a-InGaZnO4 cooled at a rate of 3 × 10¹² K/s, Zn atom (neighbours O at 1.90, 1.94, 1.99 and 2.33 Å; H at 1.81 Å; nearest metal Zn at 2.78 Å; 1.81 Å from the defect) at interstitial H (charge 0; as H on metal; nearest metals Zn at 1.8 Å, Zn at 2.1 Å, In at 2.6 Å, Zn at 2.8 Å and In at 3.1 Å) by LAK on r2SCAN geometries (remark: a learned potential made the glass; the structure isn't a minimum in HSE06; this form is never the stable one in HSE06) => atomic s spin population ρs in the PAW sphere -0.008 electrons, p spin population ρp inside the atom's PAW sphere 0.018 electrons, local d spin magnetization in the PAW sphere 0.056 electrons